DFT results

| crystal | case | theory | remark | D_0 [eV] |
|---|---|---|---|---|
| the gas-phase dissociation PdO(OH) → Pd(OH) + O | - | r2SCAN-D4//ωB97X-D3(BJ) | not checked against measurements | 3.49 |
| the gas-phase dissociation HNO3 → NO3 + H | parent molecule: nitric acid | ωB97M-V//ωB97X-D3(BJ) | not checked against measurements | 4.43 |